First-principles data

formula; case; theory; remark; result
an isolated pair of neutral W and Au atoms; lowest electronic state found, positive if the Au end is positive; scalar-relativistic r2SCAN; -; "dipole moment at R = 0.45 Å -1.72 D; dipole moment at R = 0.5 Å -1.95 D; dipole moment at R = 0.6 Å -3.18 D; dipole moment at R = 0.7 Å -2.15 D; dipole moment at R = 0.8 Å -1.40 D; dipole moment at R = 0.9 Å -1.13 D"
titanium at the coincidence-lattice interface between the (110) face of Mo and the (0001) face of Ru; substituting on the most compressed Mo site, one solute atom per 1.05 nm², matched at 15:16 surface cells, rotated by 24.7°, Ru strained by 3% and 0.9%; r²SCAN; "not checked against measurements; an idealized interface, with no sites tried inside the Ru"; segregation energy ΔE_seg from a bulk Mo substitutional site (negative if bound) 0.01 eV
aqueous conversion of [Ga(NH3)(OH)(H2O)4]²⁺ (octahedral, singlet) to [Ga(NH3)(OH)(H2O)3]²⁺ (trigonal bipyramidal, singlet); reaction balanced with liquid water; LC-ωPBE-D3(BJ)/SMD//B3LYP-D4 with no outer waters; not checked against measurements; standard Gibbs free energy change at 25 °C 7.7 kJ mol⁻¹
Y-doped polar orthorhombic (Pca2_1) ZrO₂ with Y on 6.25% of cation sites, compensating vacancies on 1.56% and uncompensated vacancies on 1.56% of the O sites; stress-free, single Zr₃₀Y₂O₆₂ special quasirandom structure, collective polarization reversal through the nonpolar tetragonal intermediate; r2SCAN+rVV10; "this method missed its lab check; real films switch at far lower fields"; "intrinsic Ec from the steepest slope of the path (forward) 7.7 MV/cm; intrinsic coercive field from max. dE/dP along the path, backward switching 5.5 MV/cm"
indium–rhenium neutral-atom pair in isolation; energies in the center-of-mass system, collision at zero impact parameter, lowest state found; scalar-relativistic Hartree-Fock; not checked against measurements; "minimum approach distance at an energy of 300 eV 0.987 Å; minimum approach distance at an energy of 1000 eV 0.742 Å; minimum approach distance at an energy of 3000 eV 0.546 Å"
the reaction Ru(CH2CHCHCH2)(PhEt)* → Ru(CH2CHCHCH)(PhEt)* + H* on Ru(0001) precovered with 0.6 PhEt per nm²; 1.59 nm² cell, PhEt: ethylbenzene; harmonic transition-state theory on rev-vdW-DF2; "this method missed its lab check on clean surfaces' barriers; may be too fast, as any rise to the separated fragments isn't counted"; "log₁₀ of the forward rate constant kf (s⁻¹) at 200 °C 11.4; log₁₀ of the forward rate constant kf (s⁻¹) at 300 °C 11.8; log₁₀ of the forward rate constant kf (s⁻¹) at 400 °C 12.0; common logarithm of the reaction probability per surface collision from the gas phase at 300 °C, layer blocking not included 0.0"
SiH₂ adsorbed on the Co/Si termination of CoSi(100); -; rev-vdW-DF2; -; "smallest bond length between Si of the adsorbate and Co of the surface 2.23 Å; shortest bond from adsorbate Si to surface Si 2.31 Å; smallest bond length between H of the adsorbate and Co of the surface 1.59 Å; longest Si-H bond length in the adsorbate 1.76 Å"
bond-breaking step CH₂C(O)CHC(CH₂)O* → CH₂C(O)CHC(CH)O* + H* on oxygen-precovered rhodium (111), 6.0 O nm⁻²; in-plane cell area 1.01 nm²; optB88-vdW//rev-vdW-DF2; the same calculation in rev-vdW-DF2 missed its lab check on clean surfaces' barriers; "activation barrier relative to the adsorbed reactant 1.37 eV; Ea,rev (from separately adsorbed products) 0.32 eV; difference in gas-referenced transition-state energy between the covered and clean surfaces (covered − clean) 0.99 eV"
M-phase (P21/c) Hf₀.₅Zr₀.₅O₂ (010) film with 6 layers of metal ions and vacuum on both sides; 4 H₂O adsorbed on each side of the slab per 27 Å² cell, alternating Hf and Zr cation planes; LDA on r2SCAN+rVV10 geometries; not checked against measurements; formation energy relative to monoclinic P21/c bulk and gas-phase H₂O at 0 K -494.1 meV per cation
unsupported (100) thin film of β-phase (C2/m) Ga₂O₃ with a thickness of 6 cation layers; +2% biaxially strained bare slab, indexed to a 12.2 × 3.0 × 5.8 Å cell; r2SCAN+rVV10; this method missed its lab check; "cation layer 1–2 spacing change vs. bulk (layer 1 at surface, avg. of both sides) 0.0 %; cation layer 2–3 spacing change vs. bulk (layer 1 at surface, avg. of both sides) -1.3 %; cation layer 3–4 spacing change vs. bulk (layer 1 at surface, avg. of both sides) -0.1 %"
gas-phase dissociation PMe2(OtBu) → PMe(OtBu) + CH3; -; r2SCAN-D4//ωB97X-D3(BJ); not checked against measurements; 0 K bond dissociation energy 2.75 eV
the gas-phase ion-pair formation e⁻ + RuCl(CO) → Ru(CO)⁺ + Cl⁻ + e⁻; -; r2SCAN-D4//ωB97X-D3(BJ); "not checked against measurements; a ground state's spin is unsure"; 0 K thermochemical threshold energy 7.84 eV
NH₂O⁻-mediated Si–O bond scission in the SiO₂ model cluster Si(OSiH₃)F₂-OSiH₃ in water; 1 M etchant, 3 more waters treated explicitly, associative channel; LC-ωPBE-D3(BJ)/SMD//B3LYP-D4; this method missed its lab check; "Gibbs energy of activation at 25 °C taken as the largest increase from the reactants or any preceding minimum 67.3 kJ mol⁻¹; common logarithm of the transition-state theory (TST) rate per bond per second in 1 molar etchant at 25 °C 1.0"
clean Mo(110); reaction Mo(C6H6)2 → C12H11Mo* + H* (by C-H scission), A = 1.12 nm² per cell; rev-vdW-DF2//r2SCAN+rVV10; "r2SCAN+rVV10 missed its lab check on barriers; crowded by its periodic images; the adsorbed molecule has a nearly broken bond"; reaction barrier from the adsorbed state 1.07 eV
Cl_Se in free-standing monolayer 1T-PtSe₂; -; dielectric-dependent range-separated hybrid r2SCAN; such values missed their lab check; "(0/+1) CTL above the VBM 1.19 eV; (0/+1) CTL below the CBM 1.29 eV; (+1/0) charge transition level relative to the vacuum level -5.25 eV; (−1/0) CTL above the VBM 2.12 eV; (−1/0) CTL below the CBM 0.35 eV; (0/-1) charge transition level relative to the vacuum level -4.32 eV"
the gas-phase ion-pair formation e⁻ + WOCl4 → WOCl3⁺ + Cl⁻ + e⁻; -; B2GP-PLYP-D3(BJ)//ωB97X-D3(BJ); not checked against measurements; 0 K thermochemical threshold energy 7.36 eV